DFT results

O⁻ + H$_2$S⁺ ion-pair channel of gas-phase S(O)H$_2$ under electron impact | PBE0-D3(BJ)//ωB97X-D3(BJ) (remark: not checked against measurements) | thermochemical threshold energy at 0 K: 11.73 eV
α-cristobalite SiO$_2$(101) slab bearing 4.9 single silanols (≡Si-OH) per square nanometer of surface, band of the O-H stretch of hydrogen-bonded OH bonded to Mo and Si (one mode per cell) at the reacting site after the step Mo(CO)6 → Mo(CO)5* + CO, lateral cell size 1.6 nm² | r²SCAN+rVV10 (remark: the product may have lower forms) | mean length of the stretching bonds: 0.977 Å | Cartesian force constant between the bond's two atoms (along the bond): 43.2 eV/Å² | hydrogen-bond length from H to O: 2.07 Å
amorphous multicomponent oxide with In, Ga and Zn cations in a mole ratio of 1:1:4, Ga atom (bonded to 4 O; 3.64 Å from the defect) at an O vacancy holding two H (charge 0; as two H on metals; the missing O was bonded to 4 Zn; nearest metals Zn at 1.9 Å, Zn at 2.0 Å, Zn at 2.1 Å, Zn at 2.1 Å and Zn at 3.7 Å) | r2SCAN (remark: not checked against measurements; a learned potential made the glass; includes a lasting rearrangement of the glass; with the core hole its sign may differ) | initial-state Ga 1s binding-energy shift (relative to its element's mean in the defect-free film): -0.22 eV | initial-state Ga 1s binding-energy shift (relative to the same atom without the defect): 0.10 eV
N dangling bond (backed by two Si and one Ga) near the interface of Si$_3$N$_4$ on the polar faces of GaN, 1.1 Å into the amorphous Si3N4 from interface 1, the Ga face, (0001), of GaN against Si3N4, total charge 0, reaction: N-H + H′2 → N-H′ + HH′ | HSE06 + transition-state theory with a kT/h prefactor (remark: one path at one site in one model; not checked against measurements) | log10 of the zero-point-corrected forward rate per second (at 125 °C): -23.8 | log10 of the zero-point-corrected forward rate per second (at 400 °C): -8.5 | log10 of the zero-point-corrected reverse rate per second (at 125 °C): -23.8 | log10 of the zero-point-corrected reverse rate per second (at 400 °C): -8.5
pristine Mo(110) compared with an amorphous Si$_3$N$_4$ surface carrying 4.3 NH$_2$ and 4.3 NH groups per nm², initial uptake of Mo(CO)6 after the inhibitor bis(dimethylamino)dimethylsilane (100 Pa; a full layer wherever it stays), gas-phase precursor at a pressure of 10 Pa | transition-state theory on r²SCAN+rVV10 (no better than guessing on published processes) (remark: this method missed its lab check on sticking probabilities; first steps on ideal surfaces, not a film's selectivity; one patch of a glass that a learned potential made; the slab has a lower form; this approach missed its lab check on selectivity; uptake on Mo(110) is rough) | log10 of the uptake rate on Mo(110) over that on Si3N4 (150 °C): 2.3 | log10 of the uptake rate on Mo(110) over that on Si3N4 (250 °C): 1.6 | log10 of the uptake rate on Mo(110) over that on Si3N4 (350 °C): 1.1
IGZO (space group P2/m), point defect Ag$_{\mathrm{Ga}}$, Ga and Zn ordered in rows, charge +1, spin 1/2, about Cs symmetry, nucleus: In with 6 O at 2.13 to 2.23 Å, 4.86 Å from the atom with the most spin, mean of 2 alike | r²SCAN on HSE06 geometries (remark: the isotropic part lacks core polarization) | isotropic ¹¹⁵In hyperfine coupling a: -5.64 MHz | axial ¹¹⁵In hyperfine coupling b (A∥ = a + 2b): 0.30 MHz
ZnF$_2$(110), vacancy left by removing a top Zn atom (originally bonded to 5 F) and 2 F, lateral cell area of 1.65 nm² | rev-vdW-DF2//r²SCAN+rVV10 (remark: not checked against measurements) | change in energy once the other metal atoms can change sites: -0.64 eV
first transition state in the aqueous cleavage of the Si-N bond of Si(OH)3-N(SiH3)2 (a cluster model of silicon nitride) by water (helped by ethylenediamine), 3 further explicit waters, etchant at 1 mol/L, associative path; at this point: Si-O forms and H transfer | ωB97M-V/SMD//B3LYP-D4 | Si-N Wiberg bond order (bond to the leaving group): 0.71 | intrinsic atomic orbital charge on the central Si: 1.82 e | intrinsic atomic orbital charge on the leaving N: -1.33 e | Si-O Wiberg bond order (forming bond): 0.30
gaseous Ru(OH)2, name: dihydroxoruthenium | CCSD(T)//ωB97X-D3(BJ) (remark: not checked against measurements; a ground state's spin is unsure) | adiabatic ionization energy: 8.74 eV
bare monoclinic HfO2(001), Ti atom (in Cl3Ti; bonded to 3 Cl, and to 2 O of the surface) of reacted TiCl4 (split into Cl3Ti (on Hf and O) and Cl (on Hf)), coverage 0.95 per nm² | r²SCAN ΔSCF on r²SCAN+rVV10 geometries (remark: not checked against measurements; the surface is metastable, as it has a lower form; other products may be lower; less sure for a transition metal in a compound) | initial-state part of the Ti 2p3/2 shift (relative to Ti bonded to 4 Cl in gaseous TiCl4): -0.41 eV
amorphous multicomponent oxide with In, Ga and Zn cations in a mole ratio of 2:1:3, O atom (bonded to 2 In and 2 Zn; 2.65 Å from the defect) at an O vacancy (charge +2; the missing O was bonded to 1 In, 1 Ga and 2 Zn; nearest metals Zn at 2.1 Å, Zn at 2.2 Å, In at 2.4 Å, Ga at 2.5 Å and In at 3.0 Å) | HSE06 on r²SCAN geometries (remark: such values missed their lab check; a learned potential made the glass) | quadrupole coupling C_Q of ¹⁷O: 1.22 MHz
bare Ge(100) in the p(2×2) buckled-dimer reconstruction, Hf atom (in Cl3Hf; bonded to 3 Cl, and to 2 Ge of the surface) of the adsorbed product of the step HfCl4 → HfCl3* + Cl*, surface coverage 0.78 nm⁻² | HSE06 ΔSCF on r²SCAN+rVV10 geometries (remark: its lab check passed, but had no case like this; its calibration, in a metal, may not carry over; the product may have lower forms; less sure, as electrons probably drifted into a level that the hole pulls down; less sure for a transition metal in a compound) | core-level Hf 4f7/2 binding energy (from the vacuum level of the adsorbate-free surface, calibrated to one measured line): 21.38 eV
bcc Mo Σ13 (431)[$\bar{1}$11] symmetric tilt grain boundary containing W, substitutional at a Mo site 1.7 Å from the GB plane, one solute per 1.01 nm² | r2SCAN (remark: this method missed its lab check) | segregation energy from a substitutional site in bulk Mo (negative if bound): 0.14 eV
breaking of the Ti-O bond in a cluster model of TiO$_2$, TiF$_3$-OTi(OH)$_3$, on reaction with HCl in the aqueous phase, explicit solvation by 3 extra waters, 1 molar etchant in preassociated form, bond from metal to entering group formed first | ωB97M-V/C-PCM//B3LYP-D4 (remark: this method missed its lab check; the change with temperature is unreliable; the metal has fewer neighbors than in many solids, so may react far more easily than its film; the metal may hold too few waters; ωB97M-V's barriers on metals are below measured ones; forms with a further bridge, which can be much lower, were left out) | log10 of the Eyring rate per bond in s⁻¹ (80 °C, 1 mol/L of preassociated etchant): 4.5
amorphous gallium zinc oxide (Ga:Zn = 1:5 in atomic ratio) with interstitial fluorine, fluoride site in the -1 state, F bound to 2 Zn (2.03, 2.05 Å), E$_F$ at the CB edge, ref. ½F$_2$ | HSE06 (relaxed in HSE06) (remark: a learned potential made the glass; not checked against measurements; one site in one model) | formation energy (charge -1): -3.23 eV
amorphous Si3N4 with 4.3 NH2 and 4.3 NH per nm², etch step (*N)3Si(NH2) + HF(g) + HF(g) → (*N)2SiF(NH2) + *NH + HF(g) (HF breaking the Si-N back bond, with a second HF as the proton's relay), at the Si that starts bonded to N at 1.72, N at 1.75, N at 1.77 and N at 1.77 Å, whose 1.77 Å bond breaks, 1.16 nm² cell | r²SCAN+rVV10 (remark: its edge-sharing tetrahedra may be unusually reactive; one patch of a glass that a learned potential made; one site of one small amorphous model; the surface is metastable, as it has a lower form) | length of the new Si-F bond in the product: 1.60 Å | length of the new N-H bond in the product: 1.02 Å